Computed values

formula  space group  system  functional  result
BaS₃Sr₂  #71  fluorine at the sulfur position (F_S) (site 1 of 2), 1 of 15 replaced  PBEsol  substitution energy E_sub -0.98 eV
La2BiO2  I4/mmm  -  optB86b-vdW  electronic density of states near the Fermi level (within about 0.4 eV) 0.166 states/eV per atom